Computed values

compound  space group  system  theory  remark  result
MnBa₂TeO₆  Fm3̄m  (001)-plane biaxial strain: +1.5%, cell clamped out of plane  PBEsol+DMFT  not the ground state  largest long-lived d-shell local moment in the paramagnetic state 4.820 μ_B; instantaneous d-shell moment (maximum over sites) 4.838 μ_B
Ti₃La₄O₁₂  R3̄  (0001) in-plane biaxial strain of +1.5%  r2SCAN  -  strain component in the direction normal to (0001) -1.130 %
LiSr2AuO4  P4/mmm  -  r²SCAN+D4  -  mean atomic volume 13.8 Å³/atom
Rb₃PSe₄  I4̄3m  -  PBEsol  -  hole effective mass mh* harmonically averaged over directions 1.352 m_e; single-crystal elastic constant C11 31.06 GPa; single-crystal elastic constant C12 5.36 GPa; single-crystal elastic constant C44 -4.11 GPa
K2ZnGeO4  I-4  on the lattice of K2CdGeO4  r2SCAN  -  total (electronic + ionic) dielectric constant 14.3
AlIn₃SbPAs₂  Cm  -  r2SCAN  doubtful: the gap is so narrow that the bands may be inverted  conduction-band effective mass 0.05 m_e
Ag₂PdY₃  P3̄m1  -  PBEsol  doubtful  ħω_p,ab 4.876 eV
HfSe₂IBr  C2  -  MACE-MPA-0+D3(BJ) (machine-learned potential)  -  E_form -1.17 eV/atom